Calculated properties

| formula | case | theory | remark | result |
|---|---|---|---|---|
| near-interface V_O for SiO<sub>2</sub> on the polar c-plane faces of 4H-SiC | 0.7 Å into the amorphous SiO2 from interface 2, the C face, (000-1), of 4H-SiC against SiO2, at a site bonded to 1 C + 1 Si | HSE | one site in one model; one charge is only metastable; this method missed its lab check | trap energy E<sub>T</sub> − E<sub>V</sub> for the 0/-1 transition, with respect to the a-SiO<sub>2</sub> valence band 6.29 eV; trap depth below the conduction band of amorphous SiO<sub>2</sub>, 0/-1 transition 1.18 eV |
| an O vacancy near the interface of amorphous Al2O3 on amorphous SiO2 | 1.4 Å into the amorphous SiO2 from interface 2, at a site bonded to 1 Al + 1 Si | HSE | one site in one model; a metastable level; not converged with the cell's size; this method missed its lab check | trap energy E<sub>T</sub> − E<sub>V</sub> for the +1/0 transition, with respect to the a-SiO<sub>2</sub> valence band 2.88 eV; trap depth below the conduction band of amorphous SiO<sub>2</sub>, +1/0 transition 4.59 eV |
| missing O atom near the interface of amorphous SiO<sub>2</sub> with amorphous InGaZnO<sub>4</sub>, atomistic model 2 | distance to interface 1 = 1.7 Å, in a-SiO<sub>2</sub>, Si coordination number 2 | HSE | one site in one model; a metastable level; a nearby site is lower; a lower state of another sort isn't counted; includes a wider rearrangement of the stack; not converged with the cell's size; this method missed its lab check | trap energy E<sub>T</sub> − E<sub>V</sub> for the +1/0 transition, with respect to the a-SiO<sub>2</sub> valence band 3.22 eV; trap depth below the conduction band of amorphous SiO<sub>2</sub>, +1/0 transition 4.26 eV |
| an N vacancy near the interface of SiO2 on GaN(1-100) | 3.4 Å into the GaN from interface 2, at a site bonded to 4 Ga | HSE | one site in one model; this method missed its lab check | trap energy E<sub>T</sub> − E<sub>V</sub> for the +1/0 transition, with respect to the a-SiO<sub>2</sub> valence band 4.21 eV; trap depth below the conduction band of amorphous SiO<sub>2</sub>, +1/0 transition 3.26 eV; trap energy E<sub>T</sub> − E<sub>V</sub> for the 0/-1 transition, with respect to the GaN valence band 3.07 eV; E<sub>C</sub> − E<sub>t</sub> (0/-1, GaN) 0.14 eV; trap energy E<sub>T</sub> − E<sub>V</sub> for the 0/-1 transition, with respect to the a-SiO<sub>2</sub> valence band 4.34 eV; trap depth below the conduction band of amorphous SiO<sub>2</sub>, 0/-1 transition 3.13 eV |
| vacant Ge site near the interface between a SiO<sub>2</sub> layer and the underlying Si<sub>0.75</sub>Ge<sub>0.25</sub>(001) held at the in-plane lattice constant of Si | at a depth of 0.5 Å in the Si<sub>0.75</sub>Ge<sub>0.25</sub> from interface 1, with 1 Ge + 3 Si as nearest neighbors | HSE | one site in one model; one charge is only metastable; includes a wider rearrangement of the stack; a lower state of another sort isn't counted; this method missed its lab check | trap energy E<sub>T</sub> − E<sub>V</sub> for the -1/-2 transition, with respect to the a-SiO<sub>2</sub> valence band 5.27 eV; trap depth below the conduction band of amorphous SiO<sub>2</sub>, -1/-2 transition 2.20 eV |
| interstitial H near the interface of SiO2 on Si(001) (model 2) | 1.9 Å into the Si from interface 2, bonded to 2 Si at charge +1, bonded to 1 Si at charge -1 | HSE | one site in one model; this method missed its lab check | trap energy E<sub>T</sub> − E<sub>V</sub> for the 0/-1 transition, with respect to the a-SiO<sub>2</sub> valence band 4.55 eV; trap depth below the conduction band of amorphous SiO<sub>2</sub>, 0/-1 transition 2.92 eV |
| O vacancy near the interface of SiO<sub>2</sub> on Si<sub>3</sub>N<sub>4</sub> | distance to interface 1 = 2.7 Å, in a-SiO<sub>2</sub>, Si coordination number 2 | HSE | one site in one model; this method missed its lab check | trap energy E<sub>T</sub> − E<sub>V</sub> for the +1/0 transition, with respect to the a-SiO<sub>2</sub> valence band 3.51 eV; trap depth below the conduction band of amorphous SiO<sub>2</sub>, +1/0 transition 3.96 eV; trap energy E<sub>T</sub> − E<sub>V</sub> for the 0/-1 transition, with respect to the a-Si<sub>3</sub>N<sub>4</sub> valence band 3.75 eV; trap depth below the conduction band of amorphous Si<sub>3</sub>N<sub>4</sub>, 0/-1 transition 0.69 eV; trap energy E<sub>T</sub> − E<sub>V</sub> for the 0/-1 transition, with respect to the a-SiO<sub>2</sub> valence band 6.16 eV; trap depth below the conduction band of amorphous SiO<sub>2</sub>, 0/-1 transition 1.31 eV |
| oxygen vacancy (V_O) close to the interface between amorphous HfO<sub>2</sub> and amorphous SiO<sub>2</sub> | distance to interface 1 = 3.1 Å, in a-SiO<sub>2</sub>, Si coordination number 2 | HSE | one site in one model; a metastable level; this method missed its lab check | trap energy E<sub>T</sub> − E<sub>V</sub> for the +1/0 transition, with respect to the a-SiO<sub>2</sub> valence band 3.11 eV; trap depth below the conduction band of amorphous SiO<sub>2</sub>, +1/0 transition 4.36 eV |
| hydrogen at an interstitial site near the junction of orthorhombic-phase Hf<sub>0.5</sub>Zr<sub>0.5</sub>O<sub>2</sub>(100) and amorphous SiO<sub>2</sub> | 4.1 Å into the orthorhombic Hf0.5Zr0.5O2 from interface 1, bonded to 1 O at charge +1, bonded to 1 Hf + 1 Zr at charge -1 | HSE | one site in one model; a metastable level; the H stays a proton, with its electrons on the stack's own atoms; this method missed its lab check | trap energy E<sub>T</sub> − E<sub>V</sub> for the 0/-1 transition, with respect to the a-SiO<sub>2</sub> valence band 3.26 eV; trap depth below the conduction band of amorphous SiO<sub>2</sub>, 0/-1 transition 4.21 eV |